Simulation summary

formula, space group, system, method, result
trigonal CsNaBaO2, P-3m1, -, rev-vdW-DF2, calculated band gap 1.37 eV
orthorhombic La3Al, Cmcm, -, r2SCAN, cell volume per atom 32.3 Å³/atom
orthorhombic ScNi4Si, Cmmm, -, r2SCAN, bulk elastic modulus 184 GPa
Na2CrAs, Cmcm, -, r2SCAN, maximum local magnetic moment 3.63 Bohr magnetons; magnetic polarization J 0.00 T; E(lowest non-FM order) − E(FM) -231 meV per magnetic atom
tetragonal KEuCu2Te4, P4mm, -, r2SCAN+rVV10, cell volume per atom 26.8 Å³/atom
orthorhombic Mg3FeH6, Cmcm, -, r2SCAN, cell volume per atom 8.5 Å³/atom
hexagonal Ta4VAs3P2, P6_3/mmc, -, r2SCAN, calculated band gap 0.00 eV
Na3Ni10O20, P-1, -, r2SCAN+rVV10, heat of formation -1.17 eV atom⁻¹
FeVO3, R3c, -, r2SCAN+U, theoretical density 5.06 g/cm3
PbCdIn2Te4, R3m, -, r2SCAN+rVV10, heat of formation -0.39 eV atom⁻¹
cubic ScPt2Ga, Fm-3m, no spin, r2SCAN, cell volume per atom 16.1 Å³/atom
trigonal MnScRuO6, P312, -, r2SCAN, magnetic moment 0.00 μB/atom
hexagonal LiAlC, P6_3mc, -, HSE06, calculated E_g^dir 3.96 eV
monoclinic CsIrO4, C2/c, -, r2SCAN, magnetic moment 0.00 μB/atom
monoclinic Gd3Re2B10, P2/m, -, PBE, heat of formation -0.50 eV atom⁻¹
triclinic Fe7O12, P-1, -, r2SCAN+U, cell volume per atom 10.5 Å³/atom
trigonal KFeMo2O8, P-3m1, "gap: HSE06, wavelength: 589, thickness: 500", "r2SCAN+U with independent particles and HSE06's gap, where absorption reaches 1 per μm", E(α = 1 μm⁻¹) 4.03 eV
Pb2Bi4Sb2Te11, R-3m, -, HSE06, calculated band gap 0.86 eV
orthorhombic PtUTe, Imm2, -, PBE, maximum local magnetic moment 2.49 Bohr magnetons; magnetic polarization J 0.47 T; abs((N_↑ − N_↓)/(N_↑ + N_↓)) at E_F 87 %; E(lowest non-FM order) − E(FM) 11 meV per magnetic atom
tetragonal EuPd2As2, I4/mmm, -, r2SCAN, heat of formation -0.88 eV atom⁻¹
Cu2SiSe3, Cc, -, r2SCAN+rVV10, magnetic moment 0.00 μB/atom
orthorhombic Re5MnB2, Amm2, no spin, r2SCAN, bulk elastic modulus 379 GPa
monoclinic BiVO4, P2_1/m, no spin, PBE, heat of formation -1.89 eV atom⁻¹
Zr3RhO, Cmcm, -, r2SCAN, magnetic moment 0.00 μB/atom
orthorhombic ZrTaSi, Pnma, -, PBE, theoretical density 9.21 g/cm3; cohesion energy 7.03 eV atom⁻¹; total DOS at the Fermi energy 0.62 per eV per atom
orthorhombic SrCa(BH4)3F, C222_1, -, r2SCAN, magnetic moment 0.00 μB/atom
monoclinic Se, C2/m, -, r2SCAN+D3, magnetic moment 0.00 μB/atom
tetragonal CrTeBr, I4_1md, -, r2SCAN+rVV10, maximum local magnetic moment 3.18 Bohr magnetons; magnetic polarization J 0.44 T
cubic GdRuGa3, Pm-3m, -, r2SCAN, maximum local magnetic moment 7.08 Bohr magnetons; abs((N_↑ − N_↓)/(N_↑ + N_↓)) at E_F 5 %
monoclinic FePd2Te2, P2_1/m, -, r2SCAN, magnetic moment 0.62 μB/atom
cubic Na2SrC, Fm-3m, -, r2SCAN+rVV10, heat of formation 1.01 eV atom⁻¹
KCaBi, Pnma, -, r2SCAN+rVV10, theoretical density 4.29 g/cm3; energy relative to competing phases -70 meV per atom; cohesion energy 2.77 eV atom⁻¹